DFT results

- orthorhombic Ru₂WNbTa₂ [Cmmm, orthorhombic], (100) face, 8.9 Å slab: DFT-r2SCAN density of states within about 0.2 eV of the Fermi energy 0.762 states/eV per atom
- Y5Pd4In [P4/mmm], (101) surface, 6.9 Å film: rev-vdW-DF2 density of states within about 0.2 eV of the Fermi energy 0.713 states/eV per atom
- hexagonal AlAuTi [P6̄m2, hexagonal], (112̄0) face, 8.7 Å slab: DFT-HSE06 density of states within about 0.2 eV of the Fermi energy 0.596 states/eV per atom
- rhombohedral Y₂La₃ [R3̄m, rhombohedral], (0001) face, 14.6 Å slab: DFT-PBEsol density of states within about 0.2 eV of the Fermi energy 1.403 states/eV per atom
- Al₂InNi₃, film with its surfaces parallel to the (110) planes, film thickness ~8 Å, plane indexed on the ordered lattice, Si replacing the outermost Al atoms: DFT-HSE06 density of states within about 0.2 eV of the Fermi energy 0.352 states/eV per atom
- cubic CoRuHfSc [F4̄3m, cubic], (110) face, 6.7 Å slab: DFT-HSE06 (remark: doubtful) density of states within about 0.2 eV of the Fermi energy 0.544 states/eV per atom
- tetragonal CdNaK₂F₆ [I4/m, tetragonal], (100) face, 12.0 Å slab: r2SCAN+SOC (remark: doubtful: the average over energy may be far from the value at the Fermi level itself, and can even change the other way) density of states within about 0.2 eV of the Fermi energy 1.086 states/eV per atom
- Y2CuTe, (010) film, about 11 Å thick (on the ordered crystal's own axes): DFT-r2SCAN density of states within about 0.2 eV of the Fermi energy 0.635 states/eV per atom
- cubic CuNiHfMg [F4̄3m, cubic]: SG4 density of states within about 0.2 eV of the Fermi energy 0.712 states/eV per atom, mean carrier speed at the Fermi energy 4.341 10⁵ m/s
- orthorhombic Cr₃V [Cmcm, orthorhombic]: DFT-PBEsol density of states within about 0.2 eV of the Fermi energy 0.547 states/eV per atom
- Zr₆CO₂, film with its surfaces parallel to the (101̄0) planes, film thickness ~15 Å, plane indexed on the ordered lattice, N replacing the outermost O atoms: DFT-HSE06 density of states within about 0.2 eV of the Fermi energy 0.518 states/eV per atom
- hexagonal GaAuSc [P6₃/mmc, hexagonal]: DFT-r2SCAN density of states within about 0.2 eV of the Fermi energy 0.509 states/eV per atom
- RhRuTaGe, film with its surfaces parallel to the (100) planes, around 8 angstroms thick, outermost rhodium swapped out for iridium: DFT-PBEsol density of states within about 0.2 eV of the Fermi energy 0.614 states/eV per atom
- Au8Ga2Sb [C2/m], (110) surface, 3.7 Å film: DFT-r2SCAN density of states within about 0.2 eV of the Fermi energy 0.298 states/eV per atom
- rhombohedral TiZrC₂ [R3̄m, rhombohedral]: HSE12 density of states within about 0.2 eV of the Fermi energy 0.092 states/eV per atom
- monoclinic Cu₃Ni₇ [C2/m, monoclinic], (100) face, 12.3 Å slab: DFT-PBEsol density of states within about 0.2 eV of the Fermi energy 1.413 states/eV per atom, spin polarisation in the vicinity of the Fermi level -68.56 %, largest atomic spin magnetic moment 0.651 Bohr magnetons